Simulation summary

r2SCAN+rVV10 gives a freestanding (101)-oriented rutile TiO₂ (P42/mnm) film 5 cation layers thick (zero adsorbate coverage) (remark: not checked against measurements) an effective coordination number in cation layer 1 from the surface, averaged over both faces of 4.35, an effective coordination number in cation layer 2 from the surface, averaged over both faces of 5.9 and an effective coordination number in cation layer 3 from the surface, averaged over both faces of 5.8.